First-principles data

## ordered Ga0.5Al0.5P0.125As0.875 (R3), neutral Ga vacancy (site 1 of 2), 32-atom supercell, elemental reference states
LDA results
remark: doubtful: it includes the strain energy of another functional's geometry
ΔE_f: 3.02 eV

## ordered Ba0.5Ca0.5IrN (P-4m2), neutral Ir vacancy, 24-atom supercell, elemental reference states
HSE results
remark: doubtful: it includes the strain energy of another functional's geometry
ΔE_f: 1.22 eV

## Pt2 Y1 Zn1 (P4/mmm), neutral Pt vacancy, 32-atom supercell, elemental reference states
GGA-PBEsol results
ΔE_f: 1.75 eV

## Al1 C1 O1 Y1 (P63mc), neutral C vacancy, 32-atom supercell, elemental reference states
r²SCAN results
ΔE_f: 2.90 eV

## Mo2 O6 V1 (P42/mnm), neutral O vacancy (site 1 of 2), 36-atom supercell, elemental reference states
HSE results
remark: doubtful: it includes the strain energy of another functional's geometry
ΔE_f: 4.28 eV

## Cs1 F6 Hg1 Sc1 (P312), neutral interstitial Ne atom, 27-atom supercell, elemental reference states
r²SCAN results
ΔE_f: 0.00 eV

## Bi1 Pd1 Se1 (P3m1), neutral Se vacancy, 27-atom supercell, elemental reference states
r2SCAN+SOC results
remark: doubtful: it includes the strain energy of another functional's geometry
ΔE_f: 1.37 eV

## In1 Pd5 (R32), neutral In vacancy, palladium-rich, 24 atoms/cell
rev-vdW-DF2 results
remark: doubtful: it includes the strain energy of another functional's geometry
ΔE_f: 1.62 eV

## ordered Hg0.125Zn0.875S0.5Te0.5 (P3m1), neutral Zn vacancy (site 4 of 7), 48-atom supercell, elemental reference states
HSE results
remark: doubtful: it includes the strain energy of another functional's geometry
ΔE_f: 2.35 eV

## CsKCdSn (Amm2), neutral Cs vacancy, 32-atom cell, from the pure elements
r2SCAN+D3(BJ)-ATM results
ΔE_f: 1.38 eV

## Ge1 Hf2 (P-62m), neutral interstitial H atom, germanium-rich, 27 atoms/cell
r²SCAN results
ΔE_f: -0.56 eV

## ordered In0.25Ga0.5Al0.25As (Amm2), neutral Ga-on-As antisite defect (next to 2 Ga and 2 In), 64-atom supercell, elemental reference states
r²SCAN results
ΔE_f: 2.16 eV